crystal & symmetry & system & functional & remark & result \\
\hline
orthorhombic Nb$_2$Al$_3$Pt$_3$ & Pmmn & 2/2 superlattice & r²SCAN+SOC & - & density of states within about 0.4 eV of the Fermi energy 0.606 states/eV per atom \\
SrPd2GaSi & P4/nmm & - & optB88-vdW & - & density of states within about 0.4 eV of the Fermi energy 0.564 states/eV per atom \\
Hf2Ti2In2AlGa & Pmm2 & 1 + 1 superlattice & HSE06 & - & density of states within about 0.4 eV of the Fermi energy 0.515 states/eV per atom \\
orthorhombic Mo$_2$CoCu & Pmm2 & - & LDA & - & density of states within about 0.4 eV of the Fermi energy 0.812 states/eV per atom \\
orthorhombic HfSnPb & Amm2 & 1/1 superlattice & LDA & - & density of states within about 0.4 eV of the Fermi energy 0.429 states/eV per atom \\
monoclinic RaN$_2$ & C2/c & - & mBEEF & - & density of states within about 0.4 eV of the Fermi energy 0.601 states/eV per atom \\
tetragonal Hf$_3$Au & P4/mmm & - & MGGAC & - & density of states within about 0.4 eV of the Fermi energy 0.798 states/eV per atom \\
L12 Ag$_3$In & - & - & PBEsol & - & density of states within about 0.4 eV of the Fermi energy 0.294 states/eV per atom \\
orthorhombic VWNi$_8$ & Pmmm & 1/1 superlattice & r2SCAN & doubtful: the average over energy may be far from the value at the Fermi level itself, and can even change the other way & density of states within about 0.4 eV of the Fermi energy 1.346 states/eV per atom \\
tetragonal La$_2$FeRuGe$_2$ & P-4m2 & 1/1 superlattice & AM05 & - & density of states within about 0.4 eV of the Fermi energy 0.839 states/eV per atom \\
tetragonal BaSr$_2$Mg & P4mm & - & HSE06 & - & density of states within about 0.4 eV of the Fermi energy 0.976 states/eV per atom; shear modulus (VRH average) 9.05 GPa; Young's modulus E in the Hill approximation 22.10 GPa; elastic constant C$_{11}$ 24.49 GPa; elastic constant C$_{12}$ 5.43 GPa; elastic constant C$_{13}$ 10.05 GPa \\
ThSi2-type YSi2 & I41/amd & - & r2SCAN & - & density of states within about 0.4 eV of the Fermi energy 0.412 states/eV per atom \\
trigonal PdPt$_2$NiSiGe & P3m1 & 1/1 superlattice & BEEF-vdW & - & density of states within about 0.4 eV of the Fermi energy 0.330 states/eV per atom \\
MoPt2-type WPt$_2$ & - & - & OFR2 & - & density of states within about 0.4 eV of the Fermi energy 0.527 states/eV per atom \\
AgInSeS & R3m & 1 + 1 superlattice & AM05 & doubtful: the average over energy may be far from the value at the Fermi level itself, and can even change the other way & density of states within about 0.4 eV of the Fermi energy 0.326 states/eV per atom \\
WBC & P2/m & 1 + 1 superlattice & PBEsol+SOC & - & density of states within about 0.4 eV of the Fermi energy 0.310 states/eV per atom \\
LaAg2AlIn & P4/mmm & 2 + 2 superlattice & PBEsol & - & density of states within about 0.4 eV of the Fermi energy 0.634 states/eV per atom \\
orthorhombic Zr$_2$Al$_3$ & Fdd2 & - & HSE06 & - & density of states within about 0.4 eV of the Fermi energy 0.409 states/eV per atom \\
tetragonal Zr$_2$PdPtCu$_2$In$_2$ & P-4m2 & 1/1 superlattice & r2SCAN & - & density of states within about 0.4 eV of the Fermi energy 0.407 states/eV per atom \\
Fe2Co4AlGa & P4/mmm & 1 + 1 superlattice & PBEsol+SOC & - & density of states within about 0.4 eV of the Fermi energy 0.509 states/eV per atom; largest local magnetic moment (spin contribution) 2.744 Bohr magnetons; largest orbital moment magnitude on any atom 0.052 Bohr magnetons \\
ZrTa3Sn2 & Fmm2 & - & MGGAC & - & density of states within about 0.4 eV of the Fermi energy 0.620 states/eV per atom \\
rhombohedral ordered Ga$_{0.5}$Al$_{0.25}$In$_{0.25}$O & R-3m & 1/1 superlattice & r2SCAN & - & density of states within about 0.4 eV of the Fermi energy 0.061 states/eV per atom \\
trigonal TaWRu$_4$In$_2$ & P-3m1 & 3/3 superlattice & PBEsol & - & density of states within about 0.4 eV of the Fermi energy 0.773 states/eV per atom \\
cubic Ni$_3$Sb & Pm-3m & - & MS2 & - & density of states within about 0.4 eV of the Fermi energy 0.809 states/eV per atom \\